low-density a-InGaZnO4 model with ρ = 4.75 g·cm⁻³, In atom (neighbours O at 2.05, 2.06, 2.07, 2.12 and 2.56 Å; nearest metal Ga at 3.07 Å; 2.69 Å from the defect) at interstitial H (charge 0; as H on metal; nearest metals Zn at 1.8 Å, Zn at 1.8 Å, In at 2.7 Å, Ga at 2.9 Å and In at 3.1 Å)
functional: DFT (r2SCAN)
remark: a learned potential made the glass; the structure isn't a minimum in HSE06; this form is never the stable one in HSE06
s-orbital spin population in the atom's PAW sphere: -0.002 electrons
atomic p spin population (PAW sphere): -0.002 electrons
d-projected spin population within the atomic PAW sphere: 0.000 electrons